Simulation summary

| crystal | space group | functional | result |
|---|---|---|---|
| orthorhombic TiPtSi | Pnma, orthorhombic | DFT-r2SCAN | mean onsite force constant of the titanium atoms 149 N/m; mean onsite force constant of the platinum atoms 207 N/m; mean onsite force constant of the silicon atoms 214 N/m |
| trigonal Ag2FeScO4 | P-3m1, trigonal | r²SCAN+U | mean onsite force constant of the silver atoms 130 N/m; mean onsite force constant of the iron atoms 193 N/m; mean onsite force constant of the scandium atoms 270 N/m; mean onsite force constant of the oxygen atoms 189 N/m |
| triclinic K2Fe(SO4)2·2H2O | P-1, triclinic | r²SCAN+U | mean onsite force constant of the potassium atoms 41 N/m; mean onsite force constant of the iron atoms 167 N/m; mean onsite force constant of the hydrogen atoms 273 N/m; mean onsite force constant of the sulfur atoms 1221 N/m; mean onsite force constant of the oxygen atoms 395 N/m |
| monoclinic C2H12ClNNa2O8P2 | P2_1/m, monoclinic | r²SCAN+rVV10 | mean onsite force constant of the sodium atoms 59 N/m; mean onsite force constant of the carbon atoms 714 N/m; mean onsite force constant of the phosphorus atoms 987 N/m; mean onsite force constant of the oxygen atoms 427 N/m; mean onsite force constant of the nitrogen atoms 912 N/m; mean onsite force constant of the hydrogen atoms 238 N/m |
| monoclinic TaS4 | C2/c, monoclinic | r²SCAN+rVV10 | mean onsite force constant of the tantalum atoms 386 N/m; mean onsite force constant of the sulfur atoms 179 N/m |
| AgScSi2O6 | C2/c | DFT-r2SCAN | mean onsite force constant of the silver atoms 61 N/m; mean onsite force constant of the scandium atoms 267 N/m; mean onsite force constant of the silicon atoms 703 N/m; mean onsite force constant of the oxygen atoms 315 N/m |
| tetragonal Yb2IrIn8 | P4/mmm, tetragonal | DFT-r2SCAN | mean onsite force constant of the ytterbium atoms 89 N/m; mean onsite force constant of the iridium atoms 154 N/m; mean onsite force constant of the indium atoms 80 N/m |
| orthorhombic MgMnSnO4 | Imma, orthorhombic | r²SCAN+U | mean onsite force constant of the magnesium atoms 162 N/m; mean onsite force constant of the manganese atoms 160 N/m; mean onsite force constant of the tin atoms 424 N/m; mean onsite force constant of the oxygen atoms 193 N/m |
| rhombohedral CsTmS2 | R-3m, rhombohedral | r²SCAN+rVV10 | mean onsite force constant of the cesium atoms 40 N/m; mean onsite force constant of the thulium atoms 136 N/m; mean onsite force constant of the sulfur atoms 100 N/m |
| FeC2O4·2H2O | C2/c | r²SCAN+U+rVV10 | mean onsite force constant of the iron atoms 182 N/m; mean onsite force constant of the hydrogen atoms 256 N/m; mean onsite force constant of the carbon atoms 879 N/m; mean onsite force constant of the oxygen atoms 476 N/m |
| Cu2Al2SeS3 | C2 | DFT-r2SCAN | mean onsite force constant of the copper atoms 62 N/m; mean onsite force constant of the aluminum atoms 193 N/m; mean onsite force constant of the selenium atoms 163 N/m; mean onsite force constant of the sulfur atoms 171 N/m |
| cubic Mg31NiO32 | Pm-3m, cubic | r²SCAN+U | mean onsite force constant of the magnesium atoms 194 N/m; mean onsite force constant of the nickel atoms 206 N/m; mean onsite force constant of the oxygen atoms 202 N/m |